Calculated properties

| Formula | Symmetry | Functional | Remark | Heat of formation [eV/atom] |
|---|---|---|---|---|
| BaHSI | No. 186 | LAK | - | -1.59 |
| CaLi₄As₂ | No. 166 | RPA@r2SCAN | doubtful: it includes the strain energy of another functional's geometry | -0.97 |